Simulation summary

With rev-vdW-DF2//r²SCAN+rVV10, we obtain for the reaction BH* → B* + H* (decomposition of an adsorbed fragment; the group's H moves to a surface Ge atom that is three or more bonds from its site) bridging neighbouring atoms of two dimers in one row (Ge and Ge) on Si(001) 2×1 surface with the first layer replaced by Ge, without co-adsorbates (in-plane supercell area 2.36 nm²) (remark: not checked against measurements; the reference surface relaxed to a lower form; the surface rearranged as it relaxed) a reaction energy for forming the product at the most favourable site found of 0.83 eV.
With r²SCAN+rVV10//rev-vdW-DF2, we obtain for the reaction CH3CHCH* → CH2CHCH* + H* on Si-terminated MnP-type RhSi(011) (axes b < a < c) (remark: not checked against measurements) an energy of reaction with all species adsorbed separately of -0.20 eV.
With optB88-vdW//r²SCAN+rVV10, we obtain for the reaction [C6H17N2Si]* + HfCl4 → Cl* + [C6H17N2Si]HfCl3* at a full inhibitor layer of bis(dimethylamino)dimethylsilane (bound by SiMe2(NMe2)2 → SiC6H17N2* + ½ H2; 0.7 per nm²) on Co(0001) (clean surface) (in-plane cell area 1.47 nm²) (remark: not checked against measurements; other bonds change too) a reaction energy from the separated reactants to the adsorbed products of -1.43 eV.
Calculations on the reaction AlMe2* → AlMe* + Me* (further dissociation; following AlMe3 → AlMe2* + Me*; the grafted Al is bonded to three Rh of the surface) on clean rhodium (111) surface (in-plane supercell area 0.99 nm²) with RPBE//r²SCAN+rVV10 (remark: not checked against measurements; its electronic state is in doubt; r2SCAN+rVV10's magnetism here may be an artefact) yield a ΔE_rxn of 0.06 eV and a reaction energy for forming the product at the most favourable site found of -0.13 eV.
Calculations on the dissociation step COH(ad) → OH(ad) + C(ad) on β-Mo2N(001) with mixed Mo/N termination with optB88-vdW//rev-vdW-DF2 (remark: not checked against measurements) yield an energy of reaction with all species adsorbed separately of -1.45 eV.
Calculations on the reaction Al-O + H2S → Al-SH + H-O of one molecule with one Al-O bond in non-crystalline Al2O3 (scission of a representative 1.75 Å bond, with 4 O around the attacked aluminum and 3 Al around the leaving oxygen, whose other bonds lie 123° and 132° from it) with r²SCAN on r²SCAN+rVV10 geometries (remark: the same calculation in r2SCAN+rVV10 missed its lab check on reaction energies; a learned potential made the glass; other bonds change too; the search is unsure in glasses with a metal; the attacked bond doesn't fully break) yield an energy of the product minus that of the free molecule plus the empty glass of 3.55 eV.
Calculations on the reaction NH3(g) → NH2* + H* (dissociative adsorption; NH2 goes to the Ga atom and H to the N atom) at two bonded surface atoms (bare Ga and bare N) on clean Al0.5Ga0.5N(10-10) surface (in-plane supercell area 1.27 nm²) with rev-vdW-DF2//r²SCAN+rVV10 (remark: not checked against measurements; one random arrangement of the alloy) yield a product energy referenced to the separated reactants of -1.87 eV.
Calculations on the reaction Ru(Cp)* + O* → Ru* + cyclo[CH(O)CHCHCHCH]* on Ru(10-15) with RPBE//rev-vdW-DF2 (remark: this method puts whole depositions too far uphill) yield an energy of reaction with all species adsorbed separately of 1.80 eV.